Simulation summary

Sr₂Ti₆N₉ in No. 162, Heᵢ; r2SCAN (remark: in a cell of 17 atoms); He binding energy (one added atom): -0.40 eV; excess volume of the cell with one added He atom over the pristine cell: 1.1 Å^3
KTi₃Si₃As₃ in No. 69, Heᵢ; r2SCAN; He binding energy (one added atom): -0.10 eV; excess volume of the cell with one added He atom over the pristine cell: 1.7 Å^3; change in total magnetic moment of the cell on adding one He atom: 0.00 μB
LaCeTiO₅ in No. 11, Heᵢ; r2SCAN; He binding energy (one added atom): -0.55 eV; excess volume of the cell with one added He atom over the pristine cell: 4.1 Å^3; change in total magnetic moment of the cell on adding one He atom: 0.00 μB
Sr2CaFeSi4O12 in C2, interstitial He; r2SCAN (remark: in a cell of 20 atoms); He binding energy (one added atom): -0.89 eV; excess volume of the cell with one added He atom over the pristine cell: 3.4 Å^3